Simulation summary

Within PET-OMat-S (machine-learned potential), TaCo2NiSi5 (P3m1) is found to have a V/N of 13.7 Å³ per atom.